crystal	space group	case	method	remark	energy of substitution [eV]
HfZr4C2N3	Cm	P substituting for C (next to 2 Hf and 4 Zr), 1 in 6	DFT (PBE)	-	1.18
germanium nitride	P31c, trigonal	sulfur incorporated on the nitrogen sublattice (SN) (site 3 of 4), 1 out of 16	PET-OMat-S (machine-learned potential)	-	2.08
CdKSb	P4/nmm, tetragonal	gallium incorporated on the cadmium sublattice (GaCd), 1 out of 8	SevenNet-0 (machine-learned potential)	-	0.17
ordered Nb0.5Ta0.5C	P4/mmm, tetragonal	lead incorporated on the tantalum sublattice (PbTa), 1 out of 8	PW91	doubtful: it includes the strain energy of another functional's geometry	7.86
sodium yttrium sulfide	R-3m, rhombohedral	cadmium incorporated on the sodium sublattice (CdNa), 1 out of 7	DFT (PBE)	-	2.66
HfS4Sn	P2/m, monoclinic	scandium incorporated on the hafnium sublattice (ScHf), +1.5% biaxial strain in the (100) plane ({0001} of the parent hexagonal lattice), 1 in 4 substituted	r2SCAN meta-GGA	doubtful: it includes the strain energy of another functional's geometry	0.82
Sn2SSeTe2	P3m1	Cl substituting for Te (site 1 of 2), 1 in 8	PBE+D3(BJ)	-	-1.31
CuNiSi	F-43m, cubic	zinc incorporated on the copper sublattice (ZnCu), 1 out of 8	DFT (PBEsol)	-	-0.34
cubic double perovskite Ba2NaO6Os	-	rubidium incorporated on the barium sublattice (RbBa), 1 out of 8	r2SCAN meta-GGA	doubtful: it includes the strain energy of another functional's geometry	3.29
CaHgBi	F-43m	Cd substituting for Hg, 1 in 8	PET-MAD-S 1.6 (machine-learned potential)	-	0.12
Se2TaTe2W	P-6m2, hexagonal	niobium incorporated on the tungsten sublattice (NbW), 1 out of 4	SevenNet-l3i5 (machine-learned potential)	doubtful: it includes the strain energy of another functional's geometry	-0.74
C15 HfZn2	Fd-3m	In substituting for Zn, 1 in 16	MACE-MPA-0 (machine-learned potential)	-	0.37
HfO6SnSr2	I4/m, tetragonal	gallium incorporated on the tin sublattice (GaSn), 1 out of 4	DFT (PBE)	-	1.61
ordered AlAs0.875Sb0.125	C2, monoclinic	tin incorporated on the aluminum sublattice (SnAl) (site 2 of 4), 1 out of 16	r²SCAN+rVV10	-	1.91
ordered W0.25Mo0.75STe	P3m1, trigonal	rhenium incorporated on the molybdenum sublattice (ReMo) (site 1 of 3), 1 out of 9	r²SCAN+rVV10	-	1.57
PdSnTh	F-43m, cubic	zirconium incorporated on the thorium sublattice (ZrTh), 1 out of 8	DFT-LDA	doubtful: it includes the strain energy of another functional's geometry	0.45